Computed values

At the r²SCAN level, an Ag$_{2}$CuZn$_{3}$(010) slab in No. 65 (12.6 Å thick film) shows an average distance from each atom to its closest neighbor of 2.587 Å, a film thickness measured between the outermost atomic centers of 10.86 Å and a minimum atomic pair distance r$_{min}$ of 2.507 Å.
According to PBEsol, double perovskite MgSm2IrO6(010) (8.4 Å thick film) has an average distance from each atom to its closest neighbor of 2.034 Å, a film thickness measured between the outermost atomic centers of 7.465 Å and a minimum atomic pair distance r$_{min}$ of 1.919 Å.
According to PBEsol, a film with its surfaces parallel to the (100) planes of Ir$_{3}$Co (thickness ≈ 8 Å, Ni substituted for the outermost Co) has an average distance from each atom to its closest neighbor of 2.566 Å, a geometric thickness (center to center of the outermost atoms) of 5.505 Å and a distance from a substituent to the closest unsubstituted atom of the slab of 2.553 Å.
At the HSE06 level, a thortveitite-type Sc$_{2}$Ge$_{2}$O$_{7}$(110) slab in No. 12 (5.1 Å thick film) shows an average distance from each atom to its closest neighbor of 1.797 Å, a film thickness measured between the outermost atomic centers of 4.182 Å and a minimum atomic pair distance r$_{min}$ of 1.739 Å.
According to r²SCAN, the (10-10) surface of Hf6PdGa2 in P-62m (13.5 Å film) has an average distance from each atom to its closest neighbor of 2.798 Å, a film thickness measured between the outermost atomic centers of 12.07 Å and a minimum atomic pair distance r$_{min}$ of 2.673 Å.
At the r²SCAN level, an In$_{2}$BiTe(010) slab in No. 63 (8.9 Å thick film) shows an average distance from each atom to its closest neighbor of 2.992 Å, a film thickness measured between the outermost atomic centers of 7.220 Å and a minimum atomic pair distance r$_{min}$ of 2.981 Å.
At the r²SCAN level, a ZnReF$_{6}$(11-20) slab in No. 148 (12.9 Å thick film) shows an average distance from each atom to its closest neighbor of 1.944 Å, a film thickness measured between the outermost atomic centers of 12.01 Å and a minimum atomic pair distance r$_{min}$ of 1.895 Å.
According to r²SCAN, a LaPt$_{2}$SnP(110) slab in No. 129 (4.5 Å thick film) has an average distance from each atom to its closest neighbor of 2.616 Å, a film thickness measured between the outermost atomic centers of 2.983 Å and a minimum atomic pair distance r$_{min}$ of 2.463 Å.